Formula; Space group; Method; Result
Sc4FeCo; P4/mmm; DFT (r2SCAN); "interband ε2 (3 eV) 11; interband ε2 (5 eV) 7.1"
Li2PbCdO4; I-42m; DFT (r2SCAN); "mean Bader charge (Li) 0.89 e; mean Bader charge (Pb) 1.93 e; mean Bader charge (Cd) 1.25 e; mean Bader charge (O) -1.24 e"
SrIr3Sn2; P6/mmm; DFT (r2SCAN); "reflectance (450 nm) 45 %; reflectance (550 nm) 62 %; reflectance (633 nm) 61 %; reflectance (650 nm) 59 %"
Ge2TeSe; Pm; r2SCAN+rVV10; "elastic constant (C44) 15.0 GPa; elastic constant (C55) 11.9 GPa; elastic constant (C66) 56.7 GPa; elastic constant (C15) 6.6 GPa; elastic constant (C25) 6.8 GPa; elastic constant (C35) 8.2 GPa"